First-principles data

reaction H2O* + F* → HF* + OH* on the Ru(0001) surface
functional: RPBE//rev-vdW-DF2
remark: not checked against measurements
reaction energy (each species adsorbed separately): 0.29 eV

the reaction Al(CH3)3F* → Al(CH3)2F* + CH3* on Mo(111)
functional: rev-vdW-DF2
remark: this method puts whole depositions too far uphill
reaction energy (each species adsorbed separately): -1.69 eV